Task: estimate the HSE06 on r2SCAN geometries result for Pd on an interstitial site at the Shockley partial with a 30° angle between Burgers vector and dislocation line in cubic Ge (Fd-3m) (Burgers vector 1/6⟨112⟩, line along ⟨110⟩, glide plane (111), core structure: glide set, with its core atoms paired along the line, one defect per 16.1 Å of line) (remark: the same calculation in r2SCAN missed its lab check in Si; an electronic state is unsure).
Answer: binding energy to the dislocation (positive if they attract, Fermi level 0.11 eV above the valence band) 0.74 eV and binding energy to the dislocation (positive if they attract, Fermi level 0.61 eV above the valence band) 0.74 eV